Simulation summary

Formula  Space group  System  Method  Remark  Defect formation energy [eV]
trigonal Ca1 Ga2 Pt2 Sc1  P-3m1, no. 164  neutral scandium-on-platinum antisite defect (Sc(Pt)), 36-atom supercell, elemental reference states  MS-PBEl  doubtful: it includes the strain energy of another functional's geometry  2.67